Simulation summary

Pt5Si (space group C2/m) / DFT (r2SCAN) / B0 199 GPa
HfZrNiIr (space group F-43m) / DFT (r2SCAN) / B0 176 GPa
Y3Rh2AuIn3 (space group P-62m) / DFT (r2SCAN) / B0 101 GPa
Te2Se (space group P6_3mc) / r2SCAN+rVV10 / B0 28 GPa
Ba3ZnSi3 (space group Imm2) / DFT (r2SCAN) / B0 38 GPa
Y5Cu4In (space group P4/mmm) / DFT (r2SCAN) / B0 72 GPa
La6MgZn (space group I4/mmm) / DFT (r2SCAN) / B0 31 GPa
Y2AgCuO4 (space group P-6m2) / DFT (r2SCAN) / B0 121 GPa